Computed values

Calculations on the reaction [C4H9S]* + AlHMe2 → Me* + [C4H9S]AlHMe (AlHMe2 = hydridodimethylaluminium) at a full inhibitor layer of butanethiol (bound by BuSH → C4H9S* + ½ H2; 5.6 per nm²), less one molecule per cell, on bare (100) face of TiN (1.78 nm² supercell) with r2SCAN+rVV10 (remark: not checked against measurements; other bonds change too; the reference layer relaxed to a lower form) yield a net reaction energy with reactants and products at infinite separation of 0.90 eV.
With optB88-vdW//r2SCAN+rVV10, we obtain for tetrakis(dimethylamido)hafnium adsorbed on a full inhibitor layer of aniline (bound by aniline + OH* → C6H6N* + H2O; 4.6 per nm²) on monoclinic HfO₂(1̄11) hydroxylated to 2.3 OH/nm² at terminal sites and 2.3 OH/nm² at bridging sites (1.31 nm² supercell) (remark: not checked against measurements) a molecular adsorption energy, E(surface + molecule) − E(surface) − E(molecule) of -0.86 eV.
Calculations on the reaction Ru(tmm)(CO)3 → Ru(tmm)(CO)3* (between the inhibitors; Ru(tmm)(CO)3 = tricarbonyl(trimethylenemethane)ruthenium) at a full inhibitor layer of (dimethylamino)dimethyl(octyl)silane (bound by SiMe2(nOct)(NMe2) → SiC12H28N* + ½ H2; 1.9 per nm²), less one molecule per cell, on clean Ru(0001) (1.57 nm² periodic slab, gas held at 10 Pa) with transition-state theory on r2SCAN+rVV10 (remark: not checked against measurements; from a constrained structure, not a true saddle; the reference layer relaxed to a lower form; the top may be a constrained point on the way into the layer; with estimated vibrations) yield a lg(r_net / s⁻¹) per site, competing pathways excluded, T = 150 °C of 4.1, a lg(r_net / s⁻¹) per site, competing pathways excluded, T = 250 °C of 3.5 and a lg(r_net / s⁻¹) per site, competing pathways excluded, T = 350 °C of 2.9.
With ωB97M-V//r2SCAN+rVV10, we obtain for the reaction N-H* + Hf(NEtMe)4 → N-Hf(NEtMe)3* + HNEtMe (Hf(NEtMe)4 = tetrakis(ethylmethylamido)hafnium) on alpha-cristobalite SiO₂(101) with 4.9 surface NH₂ sites/nm² (1.63 nm² supercell) (remark: not checked against measurements; the slab has a lower form; the surface is metastable, as it has a lower form) an energy of the adsorbed products relative to the separated reactants of -1.39 eV, a net reaction energy with reactants and products at infinite separation of -0.78 eV and a gaseous product desorption energy of 0.61 eV.
With RPBE//r2SCAN+rVV10, we obtain for the reaction C8H18O3P* + H2O → OctPO3H2 + OH* at a full inhibitor layer of octylphosphonic acid (bound by OctPO3H2 → PC8H18O3* + ½ H2; 5.4 per nm²) on clean W(110) (1.48 nm² supercell) (remark: r2SCAN+rVV10 missed its lab check on layers' densities and losses) a transition-state energy relative to the adsorbed state of 0.00 eV, an ETS relative to the separated reactants of 0.50 eV, an energy of the adsorbed products relative to the separated reactants of 0.32 eV, a net reaction energy with reactants and products at infinite separation of -1.44 eV and a gaseous product desorption energy of -1.76 eV.
Calculations on the reaction Ru(acac)2(CO)2 → C12H13O6Ru* + H* (by C-H scission; Ru(acac)2(CO)2 = bis(acetylacetonato)dicarbonylruthenium) on clean Cu(111) (1.48 nm² supercell) with r2SCAN+rVV10 (remark: not checked against measurements) yield an adsorbed-product state energy with respect to the isolated reactants (with annealing of the surface) of -1.16 eV.